First-principles data

When the reaction OH* + ethanedithiol → C2H5S2* + H2O (ethanedithiol = 1,2-ethanedithiol) on methylated amorphous SiO2 with 2.8 × 10¹⁴ Si-CH3/cm² and 1.4 × 10¹⁴ OH/cm² (SiOCH model) (1.45 nm² periodic slab model) is calculated with ωB97M-V//r2SCAN+rVV10 with a CCSD(T) cluster correction (remark: r2SCAN+rVV10 missed its lab check on barriers; a lower path may exist; one patch of a glass that a learned potential made; the slab may have a lower form), the E_TS relative to the separated reactants is 1.21 eV.